formula & space group & functional & shear modulus G [GPa] & E-modulus [GPa] \\
\hline
EuAuSi & P6_3/mmc & DFT-r2SCAN & 33 & 86 \\
LuIrSe3 & Pnma & DFT-r2SCAN & 27 & 75 \\